Compound, Space group, Case, Theory, Theoretical min. direct gap [eV]
CaCN2, "R-3m, rhombohedral", (0001) plane strained biaxially by +0.8%, DFT-PBEsol, 4.314